DFT results

At the RPBE level, Si dangling bond with two Si and one O back bonds near the Si(001)/HfSiO<sub>4</sub> interface (0.7 Å into the Si from interface 1, the upper (001) face of Si against HfSiO4, total charge 0, reaction: among the atoms of Si• + HCl, a step that breaks O-Hf and O-H and forms Si-H and Si-Cl) (remark: one path at one site in one model; a more direct path may be much lower; not checked against measurements) shows an apparent reaction barrier measured from the isolated neutral dangling bond and gaseous HCl of 1.74 eV.
At the r²SCAN+rVV10 level, a Si dangling bond with three Si back-bonds in the near-interface region of Si(001) covered by Al<sub>2</sub>O<sub>3</sub> (0.5 Å into the Si from interface 2, the lower (001) face of Si against Al2O3, total charge 0, reaction: among the atoms of Si• + HCl, a step that breaks O-H) (remark: one path at one site in one model; a more direct path may be much lower; more than one step, with one saddle converged; not checked against measurements) shows an apparent reaction barrier measured from the isolated neutral dangling bond and gaseous HCl of 0.34 eV.